[HSE06 with spin–orbit coupling] InSb–InAs0.125Sb0.875 heterointerface on InAs0.125Sb0.875(001) (remark: a layer has next to no gap): electron barrier from the first layer into the second = -0.189 eV, hole barrier from the first layer into the second = 0.068 eV, theoretical first layer's gap = 0.104 eV, theoretical second layer's gap = -0.016 eV
[a dielectric-dependent hybrid with spin–orbit coupling] Ba0.5Sr0.5HfO3/Ca0.5Pb0.5SnO3 on PrScO3(001) (remark: this method failed a lab check: barrier for electrons): electron barrier from the first layer into the second = -1.569 eV
[HSE06 with spin–orbit coupling] In0.625Ga0.375P/AlAs0.875P0.125 on GaAs(110): electron barrier from the first layer into the second = 0.018 eV, hole barrier from the first layer into the second = 0.209 eV, theoretical first layer's gap = 1.761 eV, theoretical second layer's gap = 1.987 eV
[HSE06 with spin–orbit coupling] Al0.6875Ga0.3125Sb–In0.0625Al0.9375Sb heterointerface on In0.0625Al0.9375Sb(110): electron barrier from the first layer into the second = 0.113 eV, hole barrier from the first layer into the second = 0.132 eV, theoretical first layer's gap = 1.272 eV, theoretical second layer's gap = 1.517 eV